Calculated properties

compound	space group	case	theory	Voronoi spin population of the atom [electrons]
diamond cubic Si	Fd-3m	Al on Si's site next to Au on Si's site, charge -1, spin 1/2, about Cs symmetry, nucleus: Si with 4 Si at 2.35 to 2.37 Å, 2.36 Å from the atom with the most spin, mean of 2 alike	r2SCAN on HSE06 geometries	0.034